First-principles data

| Formula | Space group | System | Theory | Result |
|---|---|---|---|---|
| Au5 Cu6 Pt1 | Immm | (0 0 1) surface, 5.9 Å thick | GGA-PBEsol | surface energy σ 1.5 J m-2 |
| S2 Se1 Sn3 Te3 | R3 | - | SCAN | density of electronic states g(E) within roughly 0.4 eV on either side of the Fermi level 0.265 states/eV per atom |